Simulation summary

When spinel Cr2ZnS4 in Fd-3m, cubic is calculated with revPBE, the largest spin moment on one atom is 2.700 μB.